SrPdAu4 [P-6m2, No. 187] by optB86b-vdW => near-Fermi-level density of states (DOS, window half-width ≈ 0.2 eV) 0.271 states/eV per atom
Ag2SbTe [P-6m2, No. 187] by GGA-PBEsol => near-Fermi-level density of states (DOS, window half-width ≈ 0.2 eV) 0.483 states/eV per atom, modulus of rigidity (Hill average) 17.96 GPa, Young's modulus (Voigt–Reuss–Hill average) 50.11 GPa, C11 102.4 GPa, C12 74.18 GPa, C13 61.14 GPa
HfPdCuIn [F-43m], +4.5% biaxial strain in the (110) plane by r2SCAN+D3(BJ)-ATM+SOC => near-Fermi-level density of states (DOS, window half-width ≈ 0.2 eV) 0.392 states/eV per atom, avg. Fermi velocity vF 5.115 10⁵ m/s, strain energy 43.23 meV per atom, mean in-plane stress (negative in compression) 8.397 GPa
VPt2Se4Te2 [C2/m, No. 12] by DFT-LDA => near-Fermi-level density of states (DOS, window half-width ≈ 0.2 eV) 0.604 states/eV per atom, spin polarization P close to the Fermi level 65.50 %, maximum spin magnetic moment on a single atom 1.455 μ_B
ZrNi4Sn [F-43m] by r2SCAN+rVV10 => near-Fermi-level density of states (DOS, window half-width ≈ 0.2 eV) 0.914 states/eV per atom
ZrRuAl2 [Cmcm, No. 63] by GGA-PBEsol => near-Fermi-level density of states (DOS, window half-width ≈ 0.2 eV) 0.884 states/eV per atom
BaNi3 [R-3m, No. 166] by WC => near-Fermi-level density of states (DOS, window half-width ≈ 0.2 eV) 0.962 states/eV per atom, avg. Fermi velocity vF 2.695 10⁵ m/s
Mg2Sc2Si2O [I4/mmm, No. 139] by r2SCAN-L => near-Fermi-level density of states (DOS, window half-width ≈ 0.2 eV) 0.126 states/eV per atom
In5NAs4 [Imm2, No. 44] by TM => near-Fermi-level density of states (DOS, window half-width ≈ 0.2 eV) 0.029 states/eV per atom
SrScIr4 [F-43m, No. 216], on the lattice of SrYIr4 by PBEsol+U => near-Fermi-level density of states (DOS, window half-width ≈ 0.2 eV) 0.934 states/eV per atom
AgSnF6 [P-1] by TASK => near-Fermi-level density of states (DOS, window half-width ≈ 0.2 eV) 0.604 states/eV per atom
PdCoO2 delafossite, +1.5% uniaxial strain along [1-100] by GGA-PBEsol => near-Fermi-level density of states (DOS, window half-width ≈ 0.2 eV) 0.165 states/eV per atom, avg. Fermi velocity vF 5.206 10⁵ m/s, strain energy 1.785 meV per atom, σ_uniaxial (tensile > 0) 3.788 GPa
SrSnZnSb2 [Cmc21, No. 36] by optB88-vdW => near-Fermi-level density of states (DOS, window half-width ≈ 0.2 eV) 0.186 states/eV per atom
Zr2Al [I4/mcm, No. 140] by TM => near-Fermi-level density of states (DOS, window half-width ≈ 0.2 eV) 1.153 states/eV per atom
Ta2Mo2C3 [R3m] by HSE => near-Fermi-level density of states (DOS, window half-width ≈ 0.2 eV) 0.361 states/eV per atom
CaPd3ZnAl [P2/m, No. 10] by r²SCAN => near-Fermi-level density of states (DOS, window half-width ≈ 0.2 eV) 0.339 states/eV per atom